DFT results

r²SCAN predicts that an In atom (bonded to 6 O at 2.11 to 2.28 Å) in amorphous form of InGaZnO₄ (non-defective cell, melt-quench realization 5) (remark: such values missed their lab check, which had only other elements; a learned potential made the glass) has a nuclear quadrupole interaction constant C_Q(¹¹⁵In) of -148 MHz and an electric field gradient asymmetry parameter of 0.07. optB88-vdW//r2SCAN+rVV10 gives the reaction O-H* + Ru(EtCp)(dmpd) → O-Ru(dmpd)* + EtCpH (Ru(EtCp)(dmpd) = (2,4-dimethylpentadienyl)(ethylcyclopentadienyl)ruthenium) on methylated amorphous SiO₂ as a model for SiOCH, with 2.8 Si–CH₃ nm⁻² and 1.4 OH nm⁻² (1.45 nm² periodic slab model) (remark: not checked against measurements; one patch of a glass that a learned potential made; the slab may have a lower form) a reaction energy to the adsorbed products, relative to the separated reactants of -0.17 eV, a reaction energy to the fully separated products, referenced to the separated reactants of 1.59 eV and an energy of desorption of the volatile product of 1.76 eV.